First-principles data

| Crystal | Space group | Case | Method | Remark | Surface energy σ [J/m²] |
|---|---|---|---|---|---|
| NbMo4 | Fmmm | (010) surface, 6.7 Å film | r2SCAN meta-GGA | - | 3.0 |
| TiNi₂CuAl₂ | Amm2 | (010) facet, film thickness 8.5 Å | r2SCAN meta-GGA | - | 1.6 |
| MgScZrIr | F-43m | (110) surface, 4.7 Å film | DFT (PBEsol) | - | 1.3 |
| CaScTaIr₂ | I4̄m2 | (100) facet, film thickness 6.5 Å | DFT (PBEsol) | - | 1.7 |
| MoPd₈ | I4/mmm | (100) facet, film thickness 8.2 Å | DFT (PBEsol) | - | 2.1 |
| CsNa₂F₃ | Immm | (010) facet, film thickness 6.9 Å | DFT (PBEsol) | - | 0.3 |
| Zr₂RuPd | P4/mmm | (110) facet, film thickness 9.1 Å | PET-OMat-S (machine-learned potential) | - | 1.4 |
| AuSn₂Sb | R3̄m | (101̄0) facet, film thickness 6.1 Å | r2SCAN meta-GGA | - | 0.5 |
| Sr₂CN₂F₂ | P3̄m1 | (112̄0) facet, film thickness 6.0 Å | DFT (PBEsol) | - | 0.6 |
| Pb₃S₂Se | Immm | (100) facet, film thickness 10.5 Å | LAK | doubtful: it includes the strain energy of another functional's geometry | 0.5 |
| CaLaPd₂As₂ | P3̄m1 | (112̄0) facet, film thickness 6.4 Å | PET-OMat-S (machine-learned potential) | - | 1.0 |
| YSc2N3 | P4/nmm | (001) surface, 13.8 Å film | HSE06 hybrid DFT | - | 0.8 |
| Au₃Cu₂Zn₃ | P6̄2m | (101̄0) facet, film thickness 6.0 Å | DFT (PBEsol) | - | 1.2 |
| Y₃ScIn₄ | P4/mmm | (110) facet, film thickness 12.9 Å | DFT (PBEsol) | - | 1.0 |
| Ta3Au | P4/mmm | (110) surface, 9.5 Å film | PET-MAD-S 1.6 (machine-learned potential) | - | 2.2 |
| In₃Se | R3̄m | (101̄0) facet, film thickness 4.5 Å | DFT-LDA | doubtful: it includes the strain energy of another functional's geometry | 0.5 |
| FeNb₂O₆ | C2/m | (010) facet, film thickness 5.6 Å | SevenNet-0 (machine-learned potential) | - | 0.7 |
| SrOs₂O₆ | P3̄1m | (112̄0) facet, film thickness 10.6 Å | r2SCAN meta-GGA | doubtful: the cells may differ in a second way, such as a distortion that only some of them made, so their differences needn't come from the stated change | 0.7 |
| LaAgO | P4/nmm | (100) facet, film thickness 8.0 Å | DFT (PBEsol) | - | 0.7 |
| MnGe | P6/mmm | (101̄1) facet, film thickness 10.8 Å | DFT (PBEsol) | - | 2.2 |
| Ba₂CdP₂ | Cmc2₁ | (100) facet, film thickness 8.9 Å | BLYP | doubtful: it includes the strain energy of another functional's geometry | 0.7 |
| Y₂Cu₂Ga | C2/c | (100) facet, film thickness 9.1 Å | MACE-MPA-0 (machine-learned potential) | - | 1.1 |
| TaRh₂Al | I4/mmm | (100) facet, film thickness 4.0 Å | r2SCAN meta-GGA | - | 2.4 |
| IrRh2Co4 | C2/m | (100) surface, 4.2 Å film | HSE12s | doubtful: it includes the strain energy of another functional's geometry | 2.0 |
| PtBiSe | P213 | (001) surface, 6.4 Å film | HISS | doubtful: it includes the strain energy of another functional's geometry | 0.4 |
| LaNi2Al5 | Immm | (010) surface, 10.5 Å film | DFT (PBEsol) | - | 1.7 |
| PbB₂Se₄ | I422 | (100) facet, film thickness 11.1 Å | HSE06 hybrid DFT | - | 0.2 |
| Y₅PtZn₄ | P4/mmm | (101) facet, film thickness 13.8 Å | r2SCAN meta-GGA | - | 1.4 |
| Ag2HgGeS2Te2 | Fmm2 | (110) surface, 15.0 Å film | HSE06 hybrid DFT | doubtful: it includes the strain energy of another functional's geometry | 0.2 |
| W3Si4 | I4/mmm | (100) surface, 4.8 Å film | PET-MAD-S 1.6 (machine-learned potential) | - | 3.0 |
| HfNbSn | I4/mmm | (001) facet, film thickness 15.2 Å | BEEF-vdW | doubtful: it includes the strain energy of another functional's geometry | 1.2 |
| HfMoN2 | Pnma | (100) surface, 13.6 Å film | HSE06 hybrid DFT | doubtful: it includes the strain energy of another functional's geometry | 3.3 |